DFT results

[r2SCAN on HSE06 geometries] baddeleyite-type HfO2, complex formed by an O-site vacancy and W at the Hf position, charge -1, spin 3/2, on the O site with 3 Hf at a mean 2.08 Å, about C1 symmetry, nucleus: Hf with 7 O at 2.05 to 2.25 Å, 3.31 Å from the atom with the most spin (remark: hardly checked against measurements for such a metal; the isotropic part lacks core polarization): isotropic ¹⁷⁷Hf hyperfine coupling a = 4.90 MHz, axial ¹⁷⁷Hf hyperfine coupling b (A∥ = a + 2b) = -0.16 MHz